Mg2Al3B10 (P6/mmm, hexagonal), silver at the magnesium position (Ag_Mg), 25% Ag-doped | HSE06 | DOS within ~0.4 eV of EF: 0.089 states/eV per atom
Ti2Mo2SSe7 (P3m1, trigonal) | LDA | DOS within ~0.4 eV of EF: 0.321 states/eV per atom
BaSc2S3 (P-3m1) | r²SCAN | DOS within ~0.4 eV of EF: 0.451 states/eV per atom
PbSi2 (P3m1, trigonal), neutral vacancy on the silicon sublattice (V_Si) (site 6 of 8), simulation box of 36 atoms | r²SCAN | DOS within ~0.4 eV of EF: 0.216 states/eV per atom
Mg3AuN (Pm-3m) | r²SCAN | DOS within ~0.4 eV of EF: 0.297 states/eV per atom
Ba2Pd6SiAs (R-3m, rhombohedral), neutral vacancy on the barium sublattice (V_Ba), simulation box of 30 atoms | r²SCAN (remark: doubtful) | DOS within ~0.4 eV of EF: 0.302 states/eV per atom
TaVCdBr6 (Cm) | r2SCAN+D3(BJ) | DOS within ~0.4 eV of EF: 0.132 states/eV per atom | spin polarization near EF: 43.66 % | largest atomic spin magnetic moment: 2.100 Bohr magnetons
YGa4Al (Pmma, orthorhombic), nickel at the aluminum position (Ni_Al), substituted fraction x = 1/4 | LDA | DOS within ~0.4 eV of EF: 0.399 states/eV per atom
SrCa2Zn2 (P4/mbm, tetragonal), gallium at the zinc position (Ga_Zn), substituted fraction x = 1/12 | HSE06 | DOS within ~0.4 eV of EF: 0.622 states/eV per atom
Ag26Ge (Fm-3m, cubic) | OFR2 | DOS within ~0.4 eV of EF: 0.277 states/eV per atom
ZrNbTi6Si8 (P2/m, monoclinic) | PBEsol | DOS within ~0.4 eV of EF: 0.598 states/eV per atom
URuSn (P31m, trigonal) | PBEsol+D3(BJ)-ATM | DOS within ~0.4 eV of EF: 1.847 states/eV per atom | spin polarization near EF: 61.56 % | largest atomic spin magnetic moment: 1.364 Bohr magnetons
Heusler MnCo2Si (Fm-3m, cubic) | PBEsol | DOS within ~0.4 eV of EF: 0.386 states/eV per atom | spin polarization near EF: 58.91 % | largest atomic spin magnetic moment: 2.935 Bohr magnetons; vs measured: ordered moment = 3.6 μB (L21, for Mn)
ScIr2NiB (P4/mmm, tetragonal), neutral antisite nickel on the iridium sublattice (Ni_Ir), simulation box of 30 atoms | LDA | DOS within ~0.4 eV of EF: 0.332 states/eV per atom
Ti4AgC3 (P63/mmc), B substituting for C (site 2 of 2), 16.7% B | AM05 | DOS within ~0.4 eV of EF: 0.531 states/eV per atom
Zr3Rh2AuAl3 (P-62m) | r²SCAN | DOS within ~0.4 eV of EF: 0.376 states/eV per atom